Compound; Space group; Case; observed; Theory; Remark; Result
Zr₃GeO₈; #121; Re-on-Zr substitution (4-fold site), 1 in 12; -; LDA; doubtful: it includes the strain energy of another functional's geometry; substitutional energy 8.69 eV
Hf-Ga-Bi compound Hf₆GaBi₂; #189; neutral O at an interstitial site, 27-atom cell, from the pure elements; -; MACE-MPA-0 (machine-learned potential); -; formation energy E_f -4.61 eV
BaSr; P-3m1; (10-10) surface, 7.4 Å film; -; HSE06; doubtful: it includes the strain energy of another functional's geometry; specific surface energy 0.31 J/m2
Sc-Ag-Zn compound Sc₄AgZn; #123; -; -; HSE06; doubtful: it includes the strain energy of another functional's geometry; ΔHf -0.19 eV per atom
Zn₂CaRb₂Se₃S; #8; -; -; DSH; -; calculated VBM–CBM gap 3.59 eV
LuYCl₂Br₄; #5; -; -; optB88-vdW; -; mean atomic volume 30.8 Å³ per atom
K2NiF4-type Ca2SiO4; I4/mmm; Ir substituting for Ca, 1 in 10; -; MN15; -; "calculated largest eigenvalue gap in the neighborhood of the Fermi level 5.824 eV; calculated electronic gap between occupied and empty levels 5.824 eV; cell spin magnetic moment 1 Bohr magnetons; largest local spin magnetic moment μ_spin 0.849 Bohr magnetons"
indium oxide In₂O₃; #148; (112̄0) surface, 8.3 Å film; In2O3 (Ia-3): electron affinity = 4.5 eV; r²SCAN; -; EA 5.42 eV
CePd2Si2; I4/mmm; (100) surface, 4.1 Å film; -; HISS; -; magnetic moment 0.23 Bohr magnetons per atom
LaNi2GeN; C2/c; -; -; r²SCAN; -; density of electronic states g(E) within roughly 0.4 eV on either side of the Fermi level 0.617 states/eV per atom
Mn-Rh-Pd compound Mn₆Rh₅Pd; #65; -; -; r²SCAN; -; magnetic moment 2.17 Bohr magnetons per atom
Mg-Zn-Ga compound Mg₄ZnGa; #123; -; -; rMS-RPBEl; doubtful: it includes the strain energy of another functional's geometry; ΔHf -0.07 eV per atom
FeCoNi; -; (001) film, about 11 Å thick (on the ordered crystal's own axes); -; HSE06; -; electron work function 3.92 eV
ordered InP₀.₁₂₅As₀.₈₇₅; #160; Zn-on-In substitution (site 8 of 8), 12.5% Zn; -; r²SCAN; -; "a 4.264 angstrom; cell length c 83.27 angstrom; ⟨dNN⟩ (dopant site, 4-fold coordination) 2.513 angstrom; ΔV_atom/V_atom -2.893 %"
Sr-Ca-Ag compound SrCaAg₃; #63; (010) surface, 13.9 Å film; -; PBEsol; -; electron work function 2.89 eV
LaCo2AsN; Cmcm; (100) surface, 7.5 Å film; -; HSEsol; doubtful: this k-mesh is coarse for a metal; electron work function 3.64 eV
sodium silver gold carbide Na₃Ag₂AuC₆; #12; -; -; r²SCAN+rVV10; -; effective mass of electrons 0.31 mₑ
ordered HfZr₀.₅Ti₀.₅N; #38; (010) surface, 11.2 Å film; -; LDA; doubtful: it includes the strain energy of another functional's geometry; specific surface energy 2.72 J/m2
Ca-Ru-Pd-Ga compound CaRuPd₂Ga₄; #166; Hf-on-Ca substitution, 1 in 4; -; SevenNet-0 (machine-learned potential); -; substitutional energy 1.05 eV
magnesium gadolinium oxide MgGd₃O; #166; Ca-on-Mg substitution, 1 in 6; -; PBEsol; -; substitutional energy 1.12 eV
Ti-V-Rh compound Ti₆VRh₅; #65; (010) surface, 19.3 Å film; -; r²SCAN+SOC; -; electron work function 4.43 eV
Pd-In compound PdIn₄; #125; (001) surface, 17.4 Å film; -; PBEsol; -; density of electronic states g(E) within roughly 0.2 eV on either side of the Fermi level 0.463 states/eV per atom
TlScGeBr₆; #149; -; -; HSE06; -; "calculated largest eigenvalue gap in the neighborhood of the Fermi level 3.592 eV; calculated electronic gap between occupied and empty levels 3.592 eV"
calcium platinum nickel nitride Ca₂PtNiN; #123; Sn-on-Pt substitution, 1 in 6; -; r²SCAN; -; substitutional energy 1.12 eV
V4Ru3Co; P4/mmm; (110) surface, 10.5 Å film; -; optPBE-vdW; -; calculated VBM–CBM gap 0.00 eV
VTe₂H; #160; -; -; r²SCAN+D3(BJ); doubtful; harmonic average of the effective mass of holes over crystal directions 0.465 mₑ
ordered Sb₂S₀.₅Te₂.₅; -; As-on-Te substitution (site 3 of 3) in a sheet, 1 in 10; -; HSE06; doubtful; substitutional energy 0.79 eV
CuO₂Br; -; thin (112̄0)-oriented layer, about 9 Å thick (on the ordered crystal's own axes); -; PBEsol+DMFT; -; calculated VBM–CBM gap 0.00 eV
Mg-La-Zn-In compound MgLaZn₂In; #119; -; -; PBEsol; -; ΔHf -0.36 eV per atom
ordered In₀.₇₅Ga₀.₂₅P₀.₂₅As₀.₇₅; #156; (112̄0) surface, 6.3 Å film; -; HISS; -; calculated VBM–CBM gap 1.83 eV
ordered Zr₀.₅Ti₀.₅TaSi₄; #5; vanadium-on-Ta substitution, 1 in 6; -; WC; doubtful: it includes the strain energy of another functional's geometry; substitutional energy 0.14 eV
CsLiSeO4; F-43m; neutral Li vacancy, 56-atom cell; -; CAM-B3LYP; -; "calculated largest eigenvalue gap in the neighborhood of the Fermi level 6.311 eV; cell spin magnetic moment 1 Bohr magnetons; largest local spin magnetic moment μ_spin 0.132 Bohr magnetons"